Simulation summary

LiSrBO<sub>3</sub> (space group P2<sub>1</sub>/c, No. 14) by r2SCAN shifted to the HSE06 gap → refractive index at long wavelengths 1.65, electronic permittivity 2.73, refractive index at 589 nm 1.67, birefringence at long wavelengths 0.053, birefringence at 589 nm 0.056, Abbe number 65
UCI (space group C2/m, No. 12) by r2SCAN+rVV10 → net moment 0.00 μB/atom
Y<sub>2</sub>NiIrSi<sub>4</sub> (space group Amm2, No. 38) by r2SCAN → nearest neighbours (Ni–Si) 2.23 Å, nearest neighbours (Ir–Si) 2.34 Å, nearest neighbours (Y–Si) 3.03 Å
BiIn2GaS6 (space group C2/c) by r2SCAN shifted to the HSE06 gap+SOC → refractive index at 589 nm (at 49° from a) 3.06, refractive index at 589 nm (along b) 3.21, refractive index at 589 nm (at 26° from c) 3.48
Sc<sub>5</sub>ZrC<sub>4</sub> (space group C2/m, No. 12) by r2SCAN → shear modulus 85.9 GPa, Young's modulus 207 GPa, Poisson ratio 0.21, density 3.85 g/cm³, hydrostatic bulk modulus 117 GPa, universal anisotropy index 0.16
Hf<sub>2</sub>Pd (space group I4/mmm, No. 139) by r2SCAN → field gradient Vzz (Hf) 7.99 ×10²¹ V/m², field gradient's asymmetry (Hf) 0.00, quadrupole coupling size (Hf) 651 MHz, highest NQR line (Hf) 139 MHz
Ti<sub>2</sub>NbSnN (space group Cmcm, No. 63) by r2SCAN → unscreened plasma energy of free electrons 3.43 eV, least unscreened plasma energy over polarisations 3.03 eV, lowest plasmon 16.36 eV, plasmonic quality −ε1/ε2 at 633 nm 0.01, sunlight absorbed by an opaque piece 45 %, daylight through a 10 nm film 29 %
MgNiP (space group P4/nmm) by r2SCAN → mean interband ε2 from 800 to 2500 nm 19
Fe2(NH3)10OCl4·8NH3 (space group P-1) by r2SCAN+U+rVV10 → mean Bader basin volume (Fe) 8.4 Å³, mean Bader basin volume (O) 16.0 Å³, mean Bader basin volume (N) 17.8 Å³, mean Bader basin volume (H) 3.8 Å³, mean Bader basin volume (Cl) 32.2 Å³
Ba<sub>2</sub>NpO<sub>2</sub>N<sub>2</sub> (space group I4/mmm, No. 139) by r2SCAN → distance to the next valence band of its spin 0.46 eV
Y<sub>2</sub>Au<sub>7</sub>Al<sub>12</sub> (space group P-3, No. 147) by r2SCAN → nearest neighbours (Au–Al) 2.58 Å, nearest neighbours (Y–Au) 3.16 Å
KNbF6 (space group P42/mcm) by r2SCAN → mean electron mass 40.00 m_e
Tl<sub>3</sub>Bi<sub>2</sub>ScTe<sub>6</sub> (space group C2/m, No. 12) by r2SCAN shifted to the HSE06 gap+SOC → refractive index at 589 nm (at 29° from a) 4.10, refractive index at 589 nm (along b) 4.51, refractive index at 589 nm (at 47° from c) 4.59
Bi<sub>6</sub>Cr<sub>2</sub>O<sub>15</sub> (space group Ccc2, No. 37) by r2SCAN → nearest neighbours (Cr–O) 1.62 Å, nearest neighbours (Bi–O) 2.10 Å
SrCaAgSi<sub>3</sub> (space group Fmmm, No. 69) by r2SCAN → reflectance (450 nm) 45 %, reflectance (550 nm) 41 %, reflectance (633 nm) 38 %, reflectance (650 nm) 38 %
Y<sub>6</sub>Mg<sub>23</sub>Pt (space group Fm-3m, No. 225) by r2SCAN → mean Bader basin volume (Y) 21.0 Å³, mean Bader basin volume (Mg) 24.7 Å³, mean Bader basin volume (Pt) 39.5 Å³